amorphous InGaZnO4 of low density (5.24 g/cm³), O atom (neighbours Ga at 1.91 Å (which has 4 O), Zn at 2.08 Å (5 O), In at 2.16 Å (6 O), In at 2.16 Å (5 O)), defect-free, quenched sample 6 / r2SCAN ΔSCF (remark: not checked against measurements; a learned potential made the glass) / core-electron binding energy shift ΔCEBE of O 1s from the O mean in the defect-free film 0.07 eV
trigonal SiO2 in P3_121, No. 152, alpha-quartz form, pure shear stress on (01-11) along [2-1-10], cell otherwise relaxed / DFT (PBEsol) (remark: not checked against measurements; the indices depend on the axes' setting, which may be turned 180° about c from the usual one) / γ_eng at τ_peak 28 %
reaction cyclo[CCCHCHCH]* → CHCHCHCC* on Al-terminated θ-CuAl2(001) / optB88-vdW//rev-vdW-DF2 (remark: not checked against measurements; the surface itself rearranges) / energy change of the surface reaction, each species adsorbed on its own 0.74 eV
reaction CH3OH* → CH3* + OH* on Ru(0001) precovered with 1.3 (EtCp) per nm², surface cell area 1.59 nm² / harmonic transition-state theory on optB88-vdW//rev-vdW-DF2 (remark: the same calculation in rev-vdW-DF2 missed its lab check on clean surfaces' barriers; only an estimate, as no saddle converged) / log10 of the forward rate constant in s⁻¹ at 200 °C -0.4 / log10 of the forward rate constant in s⁻¹ at 300 °C 1.9 / log10 of the forward rate constant in s⁻¹ at 400 °C 3.5 / 300 °C reverse rate constant per site at unit coverages, log10(k/s⁻¹) -5.1 / log10 of the probability of reaction per impinging gas molecule at 300 °C, provided the layer does not block it -8.4
monoclinic HfO2 in P2_1/c, No. 14, interstitial ruthenium (Ru_i), charge +1, spin 1/2, about Ci symmetry, nucleus: O with 4 Hf at 2.15 to 2.28 Å, 2.67 Å from the atom with the most spin, mean of 2 alike / HSE06 hybrid DFT / isotropic part of the ¹⁷O hyperfine tensor -43.5 MHz / ¹⁷O anisotropic HFCC A_aniso (A∥ = A_iso + 2A_aniso) -7.91 MHz / atomic spin population (Voronoi partitioning) 0.059 electrons / l = 0 projected spin population in the atom's PAW sphere 0.005 electrons / p-projected spin magnetization within the atom's PAW sphere 0.038 electrons